{"formula": "monoclinic VRb2F2Cl4", "sg": "C2/m, monoclinic", "case": "(110) surface plane, 5.6 Å thick layer", "xc": "DFT-HSE06", "calculated energy band gap [eV]": 3.11}
{"formula": "orthorhombic ZnCu2Au", "sg": "Pmm2, orthorhombic", "case": "(110) surface plane, 10.8 Å thick layer", "xc": "DFT-HSE06", "calculated energy band gap [eV]": 0.00}
{"formula": "tetragonal Al3Ag", "sg": "P4/nmm, tetragonal", "case": "(110) surface plane, 10.2 Å thick layer", "xc": "DFT-r2SCAN", "calculated energy band gap [eV]": 0.00}
{"formula": "Fe2PtNi", "sg": "I-4m2", "xc": "TM", "calculated energy band gap [eV]": 0.00}
{"formula": "orthorhombic NbScB3", "sg": "Cmcm, orthorhombic", "case": "(001) surface plane, 7.8 Å thick layer", "xc": "DFT-HSE06", "calculated energy band gap [eV]": 0.00}
{"formula": "orthorhombic Ta3V2TiGe3", "sg": "Amm2, orthorhombic", "xc": "rSCAN", "calculated energy band gap [eV]": 0.00}
{"formula": "monoclinic Zr5NO2", "sg": "C2/c, monoclinic", "xc": "DFT-HSE06", "calculated energy band gap [eV]": 0.00}
{"formula": "ScMoO2", "sg": "R-3m", "case": "(11-20) surface, 7.6 Å film", "xc": "r2SCAN+rVV10", "calculated energy band gap [eV]": 0.00}
{"formula": "Zr3TiO8", "sg": "Cm", "xc": "DFT-HSE06", "calculated energy band gap [eV]": 5.25}
{"formula": "tetragonal NiFe2Mn", "sg": "P4mm, tetragonal", "xc": "DFT-HSE06", "calculated energy band gap [eV]": 0.00}
{"formula": "monoclinic Ni4MnGe", "sg": "C2/m, monoclinic", "xc": "DFT-HSE06", "calculated energy band gap [eV]": 0.00}
{"formula": "Mn3Zr3Ge2Si", "case": "slab model of the (10-10) surface, film thickness ~11 Å, plane indexed on the ordered lattice, Sn replacing the outermost Ge atoms", "xc": "DFT-PBEsol", "calculated energy band gap [eV]": 0.00}
{"formula": "Nb8V2Mo", "sg": "C2/m", "case": "(100) surface, 7.5 Å film", "xc": "r2SCAN+SOC", "calculated energy band gap [eV]": 0.00}
{"formula": "monoclinic Hf3Ba2O8", "sg": "C2/m, monoclinic", "xc": "DFT-r2SCAN", "calculated energy band gap [eV]": 4.73}
{"formula": "monoclinic Sn2SiSe2S2", "sg": "Cm, monoclinic", "xc": "mBJ", "remark": "doubtful: the cells may differ in a second way, such as a distortion that only some of them made, so their differences needn't come from the stated change", "calculated energy band gap [eV]": 1.79}
{"formula": "rhombohedral CrKSeTe", "sg": "R3m, rhombohedral", "xc": "GW (G₀W₀@r2SCAN)", "calculated energy band gap [eV]": 1.67}